Simulation summary

MgZnSn₂O₆ (space group R3, no. 146), (0001) in-plane biaxial strain of +2.4%, no out-of-plane cell relaxation
functional: DFT-PBEsol
strain energy: 15.38 meV per atom
average in-plane normal stress (+ tensile, − compressive): 9.052 GPa